Simulation summary

[HISS] c-silicon, monovacancy, net spin 0 μB at charge 0 and 1 μB at charge -1 (remark: the spin is unsure; a lower electronic state was found; such barriers missed their lab check, and real ones can be far lower): Marcus barrier for conduction-band electron capture by the 0 charge state = 0.07 eV, Marcus-theory energy barrier to hole capture, initial charge -1 = 0.52 eV
[HSE06 hybrid DFT] monoclinic HfO2 [P21/c], P on O's site, on the O site with 3 Hf neighbours at a mean 2.08 Å, net spin 1 μB at charge 0 and 0 μB at charge -1 (remark: one charge is never the lowest (negative U); the host also self-traps holes; such barriers missed their lab check, and real ones can be far lower): Marcus-theory energy barrier to hole capture, initial charge -1 = 1.40 eV
[HSE06 hybrid DFT] wurtzite gallium(III) nitride, Pt interstitial, net spin 0 μB at charge +4 and 1 μB at charge +3 (remark: one charge is never the lowest (negative U); the carrier changes its orbital on the way; such barriers missed their lab check, and real ones can be far lower): Marcus barrier for conduction-band electron capture by the +4 charge state = 1.10 eV, classical hole trapping barrier from configuration-coordinate potential energy curves, defect charge +3 before capture = 0.15 eV, Marcus-theory energy barrier to hole capture, initial charge +3 = 0.14 eV
[HSE06 hybrid DFT] β-silicon nitride [P6₃/m, hexagonal], Ge substitutional on Si, net spin 1 μB at charge -1 and 0 μB at charge -2 (remark: one charge is never the lowest (negative U); it has rearranged away from the named sites; other motions may carry the capture; one vibration describes it poorly; such barriers missed their lab check, and real ones can be far lower): Marcus-theory energy barrier to hole capture, initial charge -2 = 0.28 eV